- DyMg3 (Fm-3m): r²SCAN (remark: metallic, and in good metals electrons carry most of the heat) Wiedemann–Franz estimate of κe at T = 300 K 54 W m⁻¹ K⁻¹, B/G 1.45, P-wave velocity VP 4.53 km/s, speed of sound (transverse waves) 2.71 km/s, vm 3.00 km/s, Debye temperature TD 309 K, κph,min 0.66 W m⁻¹ K⁻¹